First-principles data

Q: What does HSE06 hybrid DFT give for a (10-10) film of Y6GaAs2 (about 14 Å thick (on the ordered crystal's own axes), with Sc for the outermost Y)?
A: The D(E) averaged from about 0.2 eV below to about 0.2 eV above E$_{F}$ is 0.655 states/eV per atom.

Q: What does r2SCAN+rVV10 give for the (001) surface plane of nickel bismuth selenide (NiBiSe) in P2$_{1}$3 (slab thickness = 12.3 Å)?
A: The D(E) averaged from about 0.2 eV below to about 0.2 eV above E$_{F}$ is 0.488 states/eV per atom.

Q: What does vdW-DF-cx give for the (100) surface plane of yttrium bismuth selenide (Y$_{5}$Bi$_{4}$Se) in I4/m (slab thickness = 19.4 Å) (remark: doubtful)?
A: The D(E) averaged from about 0.2 eV below to about 0.2 eV above E$_{F}$ is 0.314 states/eV per atom.

Task: estimate the HSE06 hybrid DFT result for the (110) surface plane of Hf-Mn-Ir compound Hf$_{2}$MnIr in P4/mmm (slab thickness = 11.2 Å).
Answer: D(E) averaged from about 0.2 eV below to about 0.2 eV above E$_{F}$ 0.205 states/eV per atom, DOS spin polarization near E$_{F}$ -6.16 % and maximum site-projected spin moment 4.232 Bohr magnetons

Q: What does DFT-LDA give for the (001) surface of VCuAl in P4/nmm (8.4 Å film)?
A: The D(E) averaged from about 0.2 eV below to about 0.2 eV above E$_{F}$ is 0.613 states/eV per atom.

Task: estimate the r2SCAN meta-GGA result for the (11$\bar{2}$0) surface plane of Mn-Fe compound Mn$_{3}$Fe$_{4}$ in R3m (slab thickness = 4.9 Å) (remark: not the ground state).
Answer: D(E) averaged from about 0.2 eV below to about 0.2 eV above E$_{F}$ 0.681 states/eV per atom, DOS spin polarization near E$_{F}$ -47.57 % and maximum site-projected spin moment 4.227 Bohr magnetons

Q: What does HSE06 hybrid DFT give for the (11-20) surface of MoRhCo2 in P3m1 (5.3 Å film)?
A: The D(E) averaged from about 0.2 eV below to about 0.2 eV above E$_{F}$ is 0.384 states/eV per atom, the DOS spin polarization near E$_{F}$ is 3.64 % and the maximum site-projected spin moment is 2.247 Bohr magnetons.

Task: estimate the WC result for the La-Ga-Al compound LaGaAl$_{3}$ in I4mm.
Answer: D(E) averaged from about 0.2 eV below to about 0.2 eV above E$_{F}$ 0.507 states/eV per atom

Q: What does SOGGA give for the (100) surface plane of Sr-Au-Cu compound Sr$_{2}$AuCu in P2$_{1}$/m (slab thickness = 11.5 Å)?
A: The D(E) averaged from about 0.2 eV below to about 0.2 eV above E$_{F}$ is 0.492 states/eV per atom.

Task: estimate the DFT (PBEsol) result for the (11$\bar{2}$0) surface plane of Mg-Y-Ni-Ga compound MgYNi$_{2}$Ga$_{2}$ in P$\bar{3}$m1 (slab thickness = 8.3 Å).
Answer: D(E) averaged from about 0.2 eV below to about 0.2 eV above E$_{F}$ 0.605 states/eV per atom

Task: estimate the r2SCAN+rVV10 result for the Fe-Ni compound FeNi$_{5}$ in P4/mmm.
Answer: D(E) averaged from about 0.2 eV below to about 0.2 eV above E$_{F}$ 0.938 states/eV per atom, DOS spin polarization near E$_{F}$ -72.21 % and maximum site-projected spin moment 2.950 Bohr magnetons

Task: estimate the DFT (PBEsol) result for the (110) surface plane of full-Heusler FeCo$_{2}$Ga (slab thickness = 6.0 Å).
Answer: D(E) averaged from about 0.2 eV below to about 0.2 eV above E$_{F}$ 0.861 states/eV per atom, DOS spin polarization near E$_{F}$ -40.39 % and maximum site-projected spin moment 2.786 Bohr magnetons